DFT results

orthorhombic Sr2Nb2O7 in Cmc21, No. 36 (-0.5% biaxial strain in the (100) plane) was studied in PET-OMAD-S (machine-learned potential), where its elastic strain energy equals 0.318 meV per atom and its average in-plane stress (σ_xx + σ_yy)/2 (tensile > 0) equals -0.754 GPa.

Within PBE, rhombohedral Cs2GeCl3I3 in R3m, No. 160 (+1.5% uniaxial strain along [0001]) is found to have an elastic strain energy of 0.285 meV per atom and a σ_uniaxial (tensile > 0) of 0.153 GPa.

tetragonal Ti2CN in P4/mmm, No. 123 (-0.8% uniaxial strain along [100]) was studied in GFN1-xTB (tight binding), where its elastic strain energy equals 0.562 meV per atom and its σ_uniaxial (tensile > 0) equals -2.604 GPa.

Within PBEsol, tetragonal ordered Ge0.5Si0.5O2 in P-421m, No. 113 (+1.5% uniaxial strain along [001]) is found to have an elastic strain energy of 2.856 meV per atom and a σ_uniaxial (tensile > 0) of 7.219 GPa.

Within CHGNet 0.3.0 (machine-learned potential), tetragonal RbLaTiO4 in I4mm, No. 107 (-2.4% biaxial strain in the (100) plane) is found to have an elastic strain energy of 7.183 meV per atom and an average in-plane stress (σ_xx + σ_yy)/2 (tensile > 0) of -2.832 GPa.

Within PBE, monoclinic La2YLuO6 in Pm, No. 6 (-3.6% uniaxial strain along [010]) is found to have an elastic strain energy of 0.810 meV per atom and a σ_uniaxial (tensile > 0) of -0.428 GPa.

2H-MoTe2 in P63/mmc (+1% uniaxial strain along [11-20]) was studied in rev-vdW-DF2, where its elastic strain energy equals 0.838 meV per atom and its σ_uniaxial (tensile > 0) equals 1.099 GPa.

Within PBE+D3(BJ), monoclinic ZrCl4 in P2/c, No. 13 (-2.4% biaxial strain in the (010) plane) is found to have an elastic strain energy of 3.437 meV per atom and an average in-plane stress (σ_xx + σ_yy)/2 (tensile > 0) of -0.760 GPa.

Within PBEsol, tetragonal ordered Ba0.5Ca0.5WO4 in I-4, No. 82 (-0.5% biaxial strain in the (001) plane) is found to have an elastic strain energy of 0.363 meV per atom and an average in-plane stress (σ_xx + σ_yy)/2 (tensile > 0) of -0.655 GPa.

Within PBEsol, a freestanding sheet of ordered Hf0.8Ti0.2Se2 (-1% biaxial strain in its plane) is found to have an elastic strain energy of 2.134 meV per atom and an avg. in-plane σ_2D (tension > 0) of -0.807 N/m.

NbVN2 in Pmm2 (-1% uniaxial strain along [100]) was studied in MACE-MPA-0 (machine-learned potential), where its elastic strain energy equals 1.293 meV per atom and its σ_uniaxial (tensile > 0) equals -4.252 GPa.

orthorhombic CrCS in Pmn21, No. 31 (+0.8% biaxial strain in the (001) plane) was studied in MACE-MPA-0 (machine-learned potential) (remark: doubtful: it relaxed to a cell whose proportions differ from the given one's by over 8%), where its elastic strain energy equals 0.658 meV per atom and its average in-plane stress (σ_xx + σ_yy)/2 (tensile > 0) equals 1.044 GPa.

rhombohedral ordered In0.25Ga0.75P in R3m, No. 160 (-3% biaxial strain in the (0001) plane) was studied in PET-OMAD-S (machine-learned potential), where its elastic strain energy equals 20.13 meV per atom and its average in-plane stress (σ_xx + σ_yy)/2 (tensile > 0) equals -5.245 GPa.

t-ZrO2 (+1% uniaxial strain along [001]) was studied in PBEsol, where its elastic strain energy equals 0.840 meV per atom and its σ_uniaxial (tensile > 0) equals 2.878 GPa.

Within MACE-MPA-0 (machine-learned potential), hexagonal Zn4InGaO7 in P63/mmc, No. 194 (+1.2% biaxial strain in the (0001) plane) is found to have an elastic strain energy of 2.500 meV per atom and an average in-plane stress (σ_xx + σ_yy)/2 (tensile > 0) of 2.649 GPa.

B1 CsBr (-4.5% biaxial strain in the (001) plane) was studied in r2SCAN, where its elastic strain energy equals 25.03 meV per atom and its average in-plane stress (σ_xx + σ_yy)/2 (tensile > 0) equals -2.063 GPa.

Within rigid-ion Morse (force field), Ti3SiO8 in C2/m (-2% biaxial strain in the (001) plane) is found to have an elastic strain energy of 11.70 meV per atom and an average in-plane stress (σ_xx + σ_yy)/2 (tensile > 0) of -9.611 GPa.

Nb7Co6 in R-3m (+3% biaxial strain in the (0001) plane) was studied in PET-MAD-S 1.6 (machine-learned potential), where its elastic strain energy equals 25.11 meV per atom and its average in-plane stress (σ_xx + σ_yy)/2 (tensile > 0) equals 9.235 GPa.

orthorhombic ordered Ba0.5Sr0.5ZrO3 in Amm2, No. 38 (-3% biaxial strain in the (100) plane) was studied in PBEsol, where its elastic strain energy equals 32.70 meV per atom and its average in-plane stress (σ_xx + σ_yy)/2 (tensile > 0) equals -12.85 GPa.

Within MACE-MPA-0 (machine-learned potential), zinc-blende ZnS (-0.75% uniaxial strain along [111]) is found to have an elastic strain energy of 0.411 meV per atom and a σ_uniaxial (tensile > 0) of -0.862 GPa.

Within PET-OMat-S (machine-learned potential), A15 Zr3Au (+2% biaxial strain in the (110) plane) is found to have an elastic strain energy of 10.18 meV per atom and an average in-plane stress (σ_xx + σ_yy)/2 (tensile > 0) of 3.785 GPa.

monoclinic ordered Hf0.5Zr0.5SnSe4 in C2, No. 5 (-3% biaxial strain in the (010) plane, other dimensions held) was studied in PBEsol, where its elastic strain energy equals 5.940 meV per atom and its average in-plane stress (σ_xx + σ_yy)/2 (tensile > 0) equals -1.032 GPa.

trigonal ordered Mg0.25Zn0.75S0.75Te0.25 in P3m1, No. 156 (+3% uniaxial strain along [11-20], other dimensions held) was studied in MACE-MPA-0 (machine-learned potential), where its elastic strain energy equals 5.156 meV per atom and its σ_uniaxial (tensile > 0) equals 2.324 GPa.

Within PET-OMat-S+D3(BJ) (machine-learned potential), monoclinic ordered W0.5Mo0.5S1.25Te0.75 in Cm, No. 8 (+1.5% biaxial strain in the (010) plane) is found to have an elastic strain energy of 3.340 meV per atom and an average in-plane stress (σ_xx + σ_yy)/2 (tensile > 0) of 1.593 GPa.

Within LDA, MgZn5O6 in P31m (+2% biaxial strain in the (10-10) plane, other dimensions held) is found to have an elastic strain energy of 9.599 meV per atom and an average in-plane stress (σ_xx + σ_yy)/2 (tensile > 0) of 6.547 GPa.

Within r2SCAN, trigonal ordered Ge0.875Si0.125 in P3m1, No. 156 (+2% biaxial strain in the (0001) plane) is found to have an elastic strain energy of 10.09 meV per atom and an average in-plane stress (σ_xx + σ_yy)/2 (tensile > 0) of 3.460 GPa.

Within PBE, Mg2CdIn2SiO8 in Cm (+1.6% biaxial strain in the (001) plane, other dimensions held) is found to have an elastic strain energy of 5.559 meV per atom and an average in-plane stress (σ_xx + σ_yy)/2 (tensile > 0) of 4.683 GPa.

Within optB88-vdW, fergusonite LaNbO4 (-1.5% biaxial strain in the (001) plane) is found to have an elastic strain energy of 2.136 meV per atom and an average in-plane stress (σ_xx + σ_yy)/2 (tensile > 0) of -1.765 GPa.

Within PET-OMat-S (machine-learned potential), orthorhombic Ru3Ir in Pmm2, No. 25 (+3% biaxial strain in the (001) plane) is found to have an elastic strain energy of 46.59 meV per atom and an average in-plane stress (σ_xx + σ_yy)/2 (tensile > 0) of 16.86 GPa.

orthorhombic ordered W0.75Mo0.25O3 in Pmm2, No. 25 (-4.5% biaxial strain in the (001) plane) was studied in PBEsol (remark: doubtful), where its elastic strain energy equals 72.68 meV per atom.

Within PET-MAD-S 1.6+D3(BJ) (machine-learned potential), beta-GaS in P63/mmc, No. 194 (+3% biaxial strain in the (0001) plane) is found to have an elastic strain energy of 16.71 meV per atom and an average in-plane stress (σ_xx + σ_yy)/2 (tensile > 0) of 3.927 GPa.

NaLiV2O6 in C2/c (+2% biaxial strain in the (001) plane, other dimensions held) was studied in PET-OMat-S (machine-learned potential), where its elastic strain energy equals 1.729 meV per atom and its average in-plane stress (σ_xx + σ_yy)/2 (tensile > 0) equals 0.888 GPa.